r2SCAN predicts that La2Ni4GaAs3 (No. 115) has a resistivity times mean free path along worst axis of 26.7 ×10⁻¹⁶ Ω m².

r2SCAN predicts that Hf2V4Si3C3 (C2/c) has a resistivity times mean free path along worst axis of 38.2 ×10⁻¹⁶ Ω m².

r2SCAN gives ZrTa2Tc3 (No. 123) a resistivity times mean free path along worst axis of 15.6 ×10⁻¹⁶ Ω m².

r2SCAN gives Sr2Cu4AuAs3 (No. 115) a resistivity times mean free path along worst axis of 84.0 ×10⁻¹⁶ Ω m².

r2SCAN gives Ba3Mg9Zn2 (No. 71) a resistivity times mean free path along worst axis of 26.3 ×10⁻¹⁶ Ω m².

r²SCAN+rVV10 gives Cs3Ag2CaBr9 (P-3m1) a resistivity times mean free path along worst axis of 232 ×10⁻¹⁶ Ω m².

r2SCAN predicts that Ta2CrMn8Al (No. 8) has a resistivity times mean free path along worst axis of 86.5 ×10⁻¹⁶ Ω m².

r2SCAN gives Ni5Sb (Cmme) a resistivity times mean free path along worst axis of 29.4 ×10⁻¹⁶ Ω m².

r2SCAN gives SrNiSi (No. 14) a resistivity times mean free path along worst axis of 51.3 ×10⁻¹⁶ Ω m².

r2SCAN predicts that Ca2AgSn8 (No. 123) has a resistivity times mean free path along worst axis of 18.4 ×10⁻¹⁶ Ω m².

r2SCAN gives Ba3Ag9Au2 (No. 71) a resistivity times mean free path along worst axis of 26.3 ×10⁻¹⁶ Ω m².

r2SCAN gives Hf2AlN MAX phase (P63/mmc) a resistivity times mean free path along worst axis of 19.2 ×10⁻¹⁶ Ω m².

r2SCAN predicts that Ti2Ir5Pt (No. 55) has a resistivity times mean free path along worst axis of 15.2 ×10⁻¹⁶ Ω m².

r2SCAN predicts that LaZr4Zn5 (No. 123) has a resistivity times mean free path along worst axis of 63.0 ×10⁻¹⁶ Ω m² and a spin polarisation of current of 4 %.

r2SCAN gives LaAu3Al3 (No. 59) a resistivity times mean free path along worst axis of 22.2 ×10⁻¹⁶ Ω m².

r2SCAN predicts that Mo2CoPt (No. 47) has a resistivity times mean free path along worst axis of 20.6 ×10⁻¹⁶ Ω m².